Simulation summary

1. monoclinic AuCu$_3$Sn$_4$ [P2/m], biaxially strained by +1% in the (001) plane: WC electronic density of states near the Fermi level (within about 0.2 eV) 0.326 states/eV per atom
2. cubic Ta$_3$Sn [Pm$\bar{3}$n]: PBEsol electronic density of states near the Fermi level (within about 0.2 eV) 1.213 states/eV per atom
3. tetragonal Nb$_2$CN [P4/mmm], biaxially strained by +0.5% in the (001) plane: LDA electronic density of states near the Fermi level (within about 0.2 eV) 0.447 states/eV per atom, mean carrier speed at the Fermi energy 7.809 10⁵ m/s
4. trigonal NbSSe [P$\bar{3}$m1]: LDA electronic density of states near the Fermi level (within about 0.2 eV) 0.889 states/eV per atom
5. cubic ZnTiRh$_2$ [Fm$\bar{3}$m]: PBE (remark: doubtful) electronic density of states near the Fermi level (within about 0.2 eV) 0.162 states/eV per atom
6. tetragonal Li$_2$NbSe$_2$ [P$\bar{4}$m2], biaxially strained by +2.4% in the (001) plane: BLYP electronic density of states near the Fermi level (within about 0.2 eV) 0.954 states/eV per atom, E(ε) − E(0) 4.384 meV per atom, average of the two in-plane principal stresses (tension taken as positive) 1.240 GPa
7. cubic CoAg [Pm$\bar{3}$m]: r2SCAN electronic density of states near the Fermi level (within about 0.2 eV) 1.140 states/eV per atom, mean carrier speed at the Fermi energy 2.998 10⁵ m/s, spin polarization P close to the Fermi level -73.24 %, largest single-site spin moment (m$_{max}$) 2.032 μB
8. tetragonal CoCuAl$_2$ [P4/mmm], +3% [001] uniaxial strain: LDA electronic density of states near the Fermi level (within about 0.2 eV) 0.496 states/eV per atom, mean carrier speed at the Fermi energy 4.380 10⁵ m/s, largest single-site spin moment (m$_{max}$) 0.000 μB, E(ε) − E(0) 2.534 meV per atom, stress along the uniaxial loading direction (positive for tension) 2.594 GPa
9. cubic Li$_3$Pb [Fm$\bar{3}$m], in the unit cell of Li$_3$Ga: r2SCAN electronic density of states near the Fermi level (within about 0.2 eV) 0.269 states/eV per atom, mean carrier speed at the Fermi energy 9.521 10⁵ m/s
10. LiYTa [P63/mmc], on the lattice of LiScTa: r2SCAN electronic density of states near the Fermi level (within about 0.2 eV) 1.007 states/eV per atom
11. face-centered cubic palladium: PBEsol electronic density of states near the Fermi level (within about 0.2 eV) 2.139 states/eV per atom, mean carrier speed at the Fermi energy 2.979 10⁵ m/s, G$_{Hill}$ 53.96 GPa, polycrystalline Young's modulus (Hill) 149.0 GPa, elastic stiffness coefficient c$_{11}$ 248.8 GPa, elastic stiffness coefficient c$_{12}$ 187.3 GPa; vs lab value: shear modulus = 48 GPa (fcc, 293 K), Young's modulus = 124 GPa (298 K), C11 = 234.1 GPa, C12 = 176.04 GPa (single crystal, 300 K)
12. hexagonal Cr$_2$SbTe [P$\bar{6}$m2], biaxially strained by -2.4% in the (0001) plane: LDA electronic density of states near the Fermi level (within about 0.2 eV) 0.581 states/eV per atom, mean carrier speed at the Fermi energy 3.469 10⁵ m/s, spin polarization P close to the Fermi level 25.90 %, largest single-site spin moment (m$_{max}$) 3.138 μB
13. hcp osmium, +1% [11$\bar{2}$0] uniaxial strain: LDA electronic density of states near the Fermi level (within about 0.2 eV) 0.569 states/eV per atom, mean carrier speed at the Fermi energy 8.057 10⁵ m/s, E(ε) − E(0) 2.642 meV per atom, stress along the uniaxial loading direction (positive for tension) 6.548 GPa
14. orthorhombic MgW [Cmmm], biaxially strained by -2% in the (010) plane: r2SCAN electronic density of states near the Fermi level (within about 0.2 eV) 0.508 states/eV per atom
15. fluorite-type cobalt disilicide [Fm$\bar{3}$m], biaxially strained by -1% in the (111) plane: rSCAN electronic density of states near the Fermi level (within about 0.2 eV) 0.316 states/eV per atom, mean carrier speed at the Fermi energy 8.023 10⁵ m/s
16. vanadium(IV) telluride, 2D slab, biaxial in-plane strain ε = +2%: PBEsol electronic density of states near the Fermi level (within about 0.2 eV) 0.610 states/eV per atom, spin polarization P close to the Fermi level -14.61 %, largest single-site spin moment (m$_{max}$) 0.761 μB, average in-plane stress (tensile positive) 1.272 N/m
17. hexagonal HfTiN$_2$ [P$\bar{6}$m2], in the unit cell of HfZrN$_2$: PBE electronic density of states near the Fermi level (within about 0.2 eV) 0.329 states/eV per atom
18. trigonal SnMoSe$_4$ [P$\bar{3}$m1], in the unit cell of SnMoS$_4$: r2SCAN+rVV10 (remark: doubtful) electronic density of states near the Fermi level (within about 0.2 eV) 0.189 states/eV per atom
19. rhombohedral Ta$_2$Nb$_3$C$_5$ [R$\bar{3}$m], in the unit cell of Ta$_2$Nb$_3$N$_5$: AM05 electronic density of states near the Fermi level (within about 0.2 eV) 0.354 states/eV per atom
20. monoclinic Pd$_2$Ni$_2$GeSi$_3$ [Pm], under biaxial strain of +3% in the (001) plane, other dimensions fixed: PBEsol electronic density of states near the Fermi level (within about 0.2 eV) 0.300 states/eV per atom, E(ε) − E(0) 25.97 meV per atom, average of the two in-plane principal stresses (tension taken as positive) 9.586 GPa
21. CsCl-type ruthenium monoaluminide, biaxially strained by -1.2% in the (001) plane: WC electronic density of states near the Fermi level (within about 0.2 eV) 0.755 states/eV per atom, mean carrier speed at the Fermi energy 5.763 10⁵ m/s
22. trigonal Si$_2$GeSn [P3m1], +3% [11$\bar{2}$0] uniaxial strain: LDA electronic density of states near the Fermi level (within about 0.2 eV) 0.083 states/eV per atom, E(ε) − E(0) 6.239 meV per atom, stress along the uniaxial loading direction (positive for tension) 2.910 GPa
23. InB3N2As2 [P3m1], on the lattice of GaB3N2As2: r2SCAN+rVV10 electronic density of states near the Fermi level (within about 0.2 eV) 0.149 states/eV per atom
24. Ti4GaAl3 [Cmmm]: revTPSS electronic density of states near the Fermi level (within about 0.2 eV) 0.840 states/eV per atom
25. tetragonal Sn$_{3}$In$_{3}$ZrCa [P4mm]: LDA electronic density of states near the Fermi level (within about 0.2 eV) 0.507 states/eV per atom
26. cubic AgTl$_4$ [Im$\bar{3}$m], under 2 GPa pressure: r2SCAN (remark: doubtful) electronic density of states near the Fermi level (within about 0.2 eV) 0.439 states/eV per atom
27. orthorhombic Ag$_5$InSnSb [Pmm2]: PBEsol electronic density of states near the Fermi level (within about 0.2 eV) 0.308 states/eV per atom
28. trigonal MoReSe$_2$Te$_2$ [P3m1]: r2SCAN+D3(BJ) electronic density of states near the Fermi level (within about 0.2 eV) 0.607 states/eV per atom
29. cubic BaReO$_3$ [Pm$\bar{3}$m], biaxially strained by +1.5% in the (111) plane: PBE+SOC electronic density of states near the Fermi level (within about 0.2 eV) 0.607 states/eV per atom
30. orthorhombic CoNiCu$_2$ [Pmm2], +1.5% strain along the [001] axis, no transverse cell relaxation: PBEsol electronic density of states near the Fermi level (within about 0.2 eV) 1.082 states/eV per atom, mean carrier speed at the Fermi energy 2.437 10⁵ m/s, spin polarization P close to the Fermi level -63.32 %, largest single-site spin moment (m$_{max}$) 1.679 μB
31. hexagonal titanium monosulphide [P6$_3$mc]: BLYP (remark: doubtful) electronic density of states near the Fermi level (within about 0.2 eV) 0.580 states/eV per atom
32. rhombohedral HfZrSe$_4$ [R$\bar{3}$m]: PBEsol electronic density of states near the Fermi level (within about 0.2 eV) 0.354 states/eV per atom